Computed values

Sc deposited on ZnSe(001) / DFT-r2SCAN / interface energy: -2.45 J/m²
YSb deposited on Ge(001) / DFT-r2SCAN / interface energy: 0.85 J/m²
TiN deposited on 6H-SiC(000-1) / DFT-r2SCAN / interface energy: 1.04 J/m²
Nb deposited on GaN(0001) / DFT-r2SCAN / interface energy: -0.25 J/m²
IrGa on CdZnTe2(001) / DFT-r2SCAN / interface energy: 0.85 J/m²
LaZn4 on β-Ga2O3(100) / DFT-r2SCAN / interface energy: -1.82 J/m²
V3Ge on GaN(10-10) / DFT-r2SCAN / interface energy: 1.80 J/m²
Ni2Si on Si(001), with segregated B / DFT-r2SCAN / interface energy: 1.27 J/m²
K deposited on BAs(001) / DFT-r2SCAN / interface energy: -0.19 J/m²
Cu3Se2 deposited on ZnTe(001) / DFT-r2SCAN / interface energy: -0.07 J/m²
Ta2B deposited on O-terminated diamond(001) / DFT-r2SCAN / interface energy: -3.53 J/m²
ZrGe2 deposited on ZnTe(001) / DFT-r2SCAN / interface energy: 0.44 J/m²
OsO2 on InGaP2(110) / DFT-r2SCAN / interface energy: -1.94 J/m²
Gd deposited on InP(001) / DFT-r2SCAN / interface energy: -3.08 J/m²
Hf5Si3 deposited on Si(001), with Se segregated at the interface / DFT-r2SCAN / interface energy: 0.79 J/m²
VB2 deposited on β-Ga2O3(100) / DFT-r2SCAN / interface energy: 0.09 J/m²
Ta5Si3 deposited on ZnS(001) / DFT-r2SCAN / interface energy: 1.57 J/m²
ScAg deposited on Si(111) / DFT-r2SCAN / interface energy: -0.20 J/m²
HfN deposited on H-terminated diamond(111) / DFT-r2SCAN / interface energy: 0.11 J/m²
La deposited on 4H-SiC(000-1) / DFT-r2SCAN / interface energy: 0.98 J/m²
Sc deposited on CdS(10-10) / DFT-r2SCAN / interface energy: -3.21 J/m²
HfSi deposited on CdS(0001) / DFT-r2SCAN / interface energy: -0.31 J/m²
Re on diamond(001) / DFT-r2SCAN / interface energy: 4.26 J/m²
CaSi deposited on Si(110), with Li segregated at the interface / DFT-r2SCAN / interface energy: 0.39 J/m²
Mo deposited on CdZnTe2(110) / DFT-r2SCAN / interface energy: 1.46 J/m²
Ti3Sb deposited on CdTe(001) / DFT-r2SCAN / interface energy: 0.30 J/m²
V on AlGaSb2(001) / DFT-r2SCAN / interface energy: 0.73 J/m²
TaB2 deposited on β-Ga2O3(100) / DFT-r2SCAN / interface energy: 1.20 J/m²
TiAl2 on 4H-SiC(0001) / DFT-r2SCAN / interface energy: 1.61 J/m²
Tb deposited on CdS(0001) / DFT-r2SCAN / interface energy: -4.65 J/m²
NbIr3 deposited on Ge(111) / DFT-r2SCAN / interface energy: 1.46 J/m²
Pd on GaN(000-1) / DFT-r2SCAN / interface energy: -0.14 J/m²